{"compound": "ZnAlPSe", "space_group": "R3m", "method": "r2SCAN+rVV10", "rigidity modulus [GPa]": 41, "Young's modulus E [GPa]": 104}